With ωB97M-V//ωB97X-D3(BJ), we obtain for gas-phase fragmentation of the SnH<sub>3</sub>(CF<sub>3</sub>)⁻ anion to SnH<sub>3</sub>⁻ and neutral CF<sub>3</sub> (remark: not checked against measurements) a dissociation energy at 0 K of 1.28 eV.
With r2SCAN, we obtain for an O atom (bonded to 2 In and 1 Ga; 2.66 Å from the defect) at interstitial H (charge +1; as a hydroxyl; nearest metals In at 2.5 Å, Zn at 2.6 Å, Zn at 2.8 Å, Ga at 2.9 Å and Zn at 3.2 Å) in a-InGaZnO<sub>4</sub> at a low density of 5.53 g/cm³ (remark: not checked against measurements; a learned potential made the glass; without the cell's charged background, about 0.2 eV higher per unit of positive charge; with the core hole its sign may differ) an initial-state O 1s binding-energy shift (relative to its element's mean in the defect-free film) of -0.29 eV and an initial-state O 1s binding-energy shift (relative to the same atom without the defect) of 0.22 eV.
Calculations on SiH<sub>3</sub>Cl on tetragonal WSi<sub>2</sub>(112) with Si termination with detailed balance with unit sticking on r²SCAN+rVV10//rev-vdW-DF2 (remark: the same calculation in rev-vdW-DF2 missed its lab check on binding energies) yield a log10 of the desorption rate constant in s⁻¹ (200 °C) of 11.8, a log10 of the desorption rate constant in s⁻¹ (300 °C) of 12.2 and a log10 of the desorption rate constant in s⁻¹ (400 °C) of 12.5.
Calculations on H_i defect in amorphous Ga-Zn oxide, cation ratio Ga:Zn = 1:1 (avg. over O positions bonded to 3 Ga) with r2SCAN (remark: a learned potential made the glass; not checked against measurements) yield an energy relative to the average O site (charge +1) of 0.29 eV.
With r²SCAN+rVV10 on rescaled rev-vdW-DF2 geometries, we obtain for S in place of one Si atom 1.4 Å below the Si-terminated MnP-type RhSi(011) surface (axes b < a < c, S relaxes off the site) (remark: the same calculation in rev-vdW-DF2 missed its lab check on pure metals; reference state: run without spin, though it may be magnetic) a segregation energy (from the like site 4.2 Å deep, negative if this site is favored) of -0.53 eV.
With r²SCAN-D4//ωB97X-D3(BJ), we obtain for the gas-phase dissociative ionization e⁻ + TaCl4(OMe) → TaCl4⁺ + OCH3 + 2 e⁻ (remark: not checked against measurements) a thermochemical threshold energy at 0 K of 11.04 eV.
With B2GP-PLYP-D3(BJ)//ωB97X-D3(BJ), we obtain for dissociative electron capture by gaseous NHBr<sub>2</sub> to form atomic hydrogen and NBr<sub>2</sub>⁻ (a loose cluster of fragments) (remark: not checked against measurements) a thermochemical threshold energy at 0 K of 1.12 eV.
With HSE06, we obtain for N on O's site next to Sn on Si's site in alpha-quartz SiO2 (P3221) (charge 0, spin 1/2, about C1 symmetry, nucleus: Sn with 3 O at 1.91 to 1.92 Å and 1 N at 1.99 Å, part of the defect, 1.99 Å from the atom with the most spin) (remark: the isotropic part lacks core polarization) an isotropic ¹¹⁹Sn hyperfine coupling a of 507 MHz and an axial ¹¹⁹Sn hyperfine coupling b (A∥ = a + 2b) of -13.6 MHz.
Calculations on the reaction Ta(NMe2)5 → Ta(NMe2)4* + NMe2* (Ta(NMe2)5 = pentakis(dimethylamido)tantalum) at a full inhibitor layer of (dimethylamino)trimethylsilane (bound by SiMe3(NMe2) → SiC5H14N* + ½ H2; 1.9 per nm²) on clean Ru(0001) (lateral cell area: 1.57 nm²) with r²SCAN+rVV10 (remark: the inhibitors move aside, over an unknown barrier) yield a Bader charge of the reacting Ru atom at the transition state of 0.12 e, a Bader charge of the reacting Ta atom at the transition state of 2.53 e and a Bader charge of the reacting N atom at the transition state of -1.09 e.
Calculations on gaseous Ta(NtBu)Br2⁻ (singlet, anion of: dibromo(tert-butylimido)tantalum) with r²SCAN-D4//ωB97X-D3(BJ) (remark: a ground state's spin is unsure) yield an electronic energy of the triplet relative to the singlet of 0.08 eV.
Calculations on the Se<sub>Si</sub>–O<sub>i</sub> complex in silicon (charge +2, Cs symmetry, local vibrational mode: the highest of 2, an asymmetric Si-O-Si stretch) with RPBE at r²SCAN's lattice yield a harmonic wavenumber (64-site cell, one k-point) of 1086 cm-1.
With transition-state theory on rev-vdW-DF2//r²SCAN+rVV10, we obtain for the reaction [C5H7O2]* + HfCp2Me2 → Me* + [C5H7O2]Hf(C5H5)2Me (HfCp2Me2 = bis(cyclopentadienyl)dimethylhafnium) at a full inhibitor layer of acetylacetone (enol) (bound by Hacac + NH2* → C5H7O2* + NH3; 3.4 per nm²) on amorphous Si<sub>3</sub>N<sub>4</sub> film surface with NH<sub>2</sub> and NH site densities of 4.3 and 4.3 nm⁻², respectively (supercell area 1.16 nm², p<sub>gas</sub> = 10 Pa) (remark: not checked against measurements; from a constrained structure, not a true saddle; its edge-sharing tetrahedra may be unusually reactive; one patch of a glass that a learned potential made; the slab has a lower form; with estimated vibrations) a Arrhenius activation energy of the reaction from the adsorbed state (250 °C) of 5.16 eV, a log10 of the rate constant of the reaction from the adsorbed state in s⁻¹ (250 °C) of -38.8 and a log10 of the reaction probability per collision (250 °C) of -51.3.
Calculations on the reaction SiCl* + H* → HCl* + Si* on Si-terminated tetragonal MoSi2(112) precovered with 7.3 Si per nm² (simulation cell of 1.24 nm² in the surface plane) with rev-vdW-DF2 (remark: not checked against measurements; the surface itself rearranges; the layer rearranges into a lower form than its reference; the search may have missed a lower arrangement of the layer) yield a reaction energy (each species adsorbed separately) of 1.37 eV.
Calculations on Me-amd adsorbed on Cu(111) (Me-amd: N,N'-dimethylacetamidinate) with rev-vdW-DF2 (remark: this method missed its lab check) yield a formation energy (against CH4(g), NH3(g) and H2(g)) of 3.78 eV.
Calculations on niobium at the Σ9 (221)[1-10] symmetric tilt grain boundary in bcc molybdenum (on a Mo site at a distance of 3.2 Å from the grain boundary plane, 1 solute atom per 0.89 nm² of boundary) with r2SCAN (remark: this method missed its lab check) yield a segregation energy from a substitutional site in bulk Mo (negative if bound) of -0.01 eV.
Calculations on the reaction AlMe3 → AlMe2* + Me* (AlMe3 = trimethylaluminium) on amorphous HfO<sub>2</sub> film surface with an areal OH density of 6.7/nm² (supercell area 1.19 nm², p<sub>gas</sub> = 10 Pa) with transition-state theory on ωB97M-V//r²SCAN+rVV10 (remark: r2SCAN+rVV10 missed its lab check on sticking probabilities; one patch of a glass that a learned potential made; with estimated vibrations) yield a log10 of the rate constant of the reaction from the adsorbed state in s⁻¹ (250 °C) of 6.6.
Calculations on a C atom (in CH3O3S; bonded to 3 H and S) of the adsorbed product of the step OH* + MeSO3H → O3SMe* + H2O on hydroxylated monoclinic ZrO2(-111), with 4.5 bridging OH per nm² (coverage 0.75 per nm²) with r²SCAN on r²SCAN+rVV10 geometries (remark: the product may have lower forms) yield a Bader charge of C (ground state) of -0.17 e, a Bader charge of C (with the core hole, counting its charge) of -1.20 e and an adsorbate's gain of Bader electrons with the core hole (which overstates the charge transfer) of 0.13.
With transition-state theory on ωB97M(2)//ωB97M-V with Lindemann falloff, we obtain for the gas-phase reaction cyclo[CH2CH2CH2CH2CH2CH2] → cyclo[CH2CH2CH2CH2CHCH] + H2 (remark: the same calculation in ωB97M-V missed its lab check on main-group rates) a log10 of the rate constant in s⁻¹ (300 °C, in 100 Pa of N2) of -31.9.
Calculations on the gas-phase dissociative electron attachment e⁻ + Al(EtCp) → Al + EtCp⁻ with CCSD(T)//ωB97X-D3(BJ) (remark: not checked against measurements) yield a thermochemical threshold energy at 0 K of 2.22 eV.
With r²SCAN+rVV10//rev-vdW-DF2, we obtain for SiHF on δ-Ni<sub>2</sub>Si(100), Ni-terminated, in the b < a < c axis setting (remark: the same calculation in rev-vdW-DF2 missed its lab check) a formation energy (against HF(g), SiH4(g) and H2(g)) of -2.67 eV.
Calculations on the reaction Rh(CH2CHCHCH2)Cp(g) + 9 O2(g) → Rh(s) + 9 CO2(g) + 11/2 H2(g) with r²SCAN+rVV10//rev-vdW-DF2 (remark: this method missed its lab check, putting depositions too far uphill) yield an electronic reaction energy of -35.91 eV, a reaction free energy with each gas at 1 bar (200 °C) of -38.86 eV, a reaction free energy with each gas at 1 bar (300 °C) of -39.34 eV and a reaction free energy with each gas at 1 bar (400 °C) of -39.83 eV.
Calculations on Cu on Al's site in alpha-Al2O3 (R-3c) (neutral, 2 unpaired electrons, averaged over directions) with HSE06 (partly with r²SCAN force constants) + T-matrix and Boltzmann transport (remark: the same calculation in r2SCAN missed its lab check; leaves out scattering by the defect's spin or reorientation) yield a lattice thermal conductivity at 300 K (1e17 defects/cm³) of 37.3 W/(m K), a lattice thermal conductivity at 300 K (1e18 defects/cm³) of 37.3 W/(m K), a lattice thermal conductivity at 300 K (1e19 defects/cm³) of 36.8 W/(m K), a lattice thermal conductivity at 300 K (1e20 defects/cm³) of 33.3 W/(m K) and a lattice thermal conductivity at 300 K (1e21 defects/cm³) of 22.1 W/(m K).
With LAK on r²SCAN geometries, we obtain for an O atom (bonded to 2 In and 1 Zn; 3.05 Å from the defect) at an O vacancy (charge +2; the missing O was bonded to 2 In, 1 Ga and 1 Zn; nearest metals In at 2.0 Å, Zn at 2.2 Å, Ga at 2.3 Å, In at 2.7 Å and Zn at 3.3 Å) in amorphous In-Ga-Zn oxide (In:Ga:Zn = 1:3:6) (remark: such values missed their lab check; a learned potential made the glass; includes a lasting rearrangement of the glass) a quadrupole coupling C_Q of ¹⁷O of 3.40 MHz.
Calculations on a lone Ru atom on unsupported monolayer 1H-MoS<sub>2</sub> with one S vacancy on the upper face, under 4% in-plane biaxial tension with HSE06+rVV10 on r²SCAN+rVV10 geometries (remark: the same calculation in r2SCAN+rVV10 missed its lab check) yield a binding energy (at its deepest site, against the free atom, positive if bound) of 4.96 eV, an energy relative to the free atom (at the transition state for passing through) of -2.72 eV, an energy relative to an adatom on the pristine sheet (at its deepest site) of -2.19 eV and an energy relative to an adatom on the pristine sheet (at the transition state for passing through) of 0.05 eV.